Simulation summary

| Formula | System | Functional | Remark | Result |
|---|---|---|---|---|
| single-silanol-terminated (101) surface of α-cristobalite SiO2 with a hydroxyl density of 4.9 nm⁻² | etch step (*O)3Si(CH3) + HF(g) + H2O(g) → (*O)2SiF(CH3) + *OH + H2O(g) (HF breaking the Si-O back bond, with H2O as the proton's relay), 1.63 nm² cell | r2SCAN+rVV10 | this method missed its lab check on barriers; a better way to the gas may need less | maximum energy increase from any state to any later state along the reaction path, counting desorption 1.95 eV |
| inward diffusion of S at the Si-terminated tetragonal MoSi2(112) surface | 1.2 S atoms/nm², from its most stable site on the surface to that up to 2.15 Å deep | r2SCAN+rVV10 on rescaled rev-vdW-DF2 geometries | not checked against measurements; the saddle leads to a state with a displaced host atom | effective barrier for the overall process, ZPE not included 5.81 eV |
| Ru(0001) with 4.0 F/nm² on the terrace | etch step *RuO3 + *F → RuO3F(g) (the Ru is an adatom, and takes F from the terrace), 1.01 nm² cell | RPBE//r2SCAN+rVV10 | not checked against measurements; a higher saddle may lie on the way; a lower path may exist; other bonds change too; the open-shell product is less sure; the path was followed in a higher electronic state | highest overall barrier between any state and a later state, with the desorption step counted 3.67 eV |
| nitrogen ingress at the Al/Sc-terminated (111) face of Al3Sc | the most weakly bound atom of an adsorbed layer of 4.6 N atoms/nm² (4 per cell), with the others left on the surface, from its most stable site on the surface to that up to 2.15 Å deep | RPBE on rescaled rev-vdW-DF2 geometries | not checked against measurements | effective barrier for the overall process, ZPE not included 0.82 eV |